At the r²SCAN+rVV10 level, intermetallic TaIr (space group No. 51) shows an average DOS within approximately ±0.4 eV of the Fermi level of 0.729 states/eV per atom.
According to HSE06, a neutral O_i center in Mn3PtN (manganese platinum nitride) (space group No. 115) (cell size N_atoms = 40) has an average DOS within approximately ±0.4 eV of the Fermi level of 0.243 states/eV per atom, a degree of spin polarisation around EF of 2.53 %, a total magnetic moment per cell of 0.509 μ_B and a largest local spin magnetic moment μ_spin of 3.855 μ_B.
At the r²SCAN level, an As_Au center (4-fold site) in Ni3Au3Te8 (nickel gold telluride) (space group No. 166) (1-in-6 replacement) shows an average DOS within approximately ±0.4 eV of the Fermi level of 0.603 states/eV per atom.
At the PBEsol level, a C_O center (next to 4 Y) in Y2Mo2O7 (yttrium molybdenum oxide) (space group No. 141) (1-in-28 replacement) (remark: doubtful) shows an average DOS within approximately ±0.4 eV of the Fermi level of 0.341 states/eV per atom, a degree of spin polarisation around EF of 47.81 % and a total magnetic moment per cell of 13.91 μ_B.